Crystal	Space group	Functional	Result
rhombohedral CsYS2	#166	r2SCAN meta-GGA	minimum optical phonon frequency ω_min at the Γ point (imaginary modes negative) 62.31 cm^-1; one-third of the trace of the high-frequency dielectric tensor 4.565; n_avg (long-wavelength limit, mean over directions) 2.137; refractive index difference n_e − n_o -0.130
Cd2ZnSeTe2	P3m1	GGA-PBEsol	second-order elastic constant C13 31.35 GPa; second-order elastic constant C33 82.14 GPa; second-order elastic constant C44 14.09 GPa; Voigt-Reuss-Hill Poisson ratio ν_VRH 0.339; longitudinal sound speed in the polycrystalline material 3.471 km s⁻¹; transverse sound velocity v_t of the polycrystalline aggregate 1.712 km s⁻¹